Calculations on tetragonal Al3GaAu4Y2 (space group P-4m2) with r2SCAN yield a permittivity at 633 nm (ε1) of -3.9 and a permittivity at 633 nm (ε2) of 12.
With r2SCAN, we obtain for rhombohedral AlGa6Zn2 (space group R3) a colour CIELAB (L*) of 94, a colour CIELAB (a*) of 0.00, a colour CIELAB (b*) of 0.00 and a colour CIELAB (C*) of 1.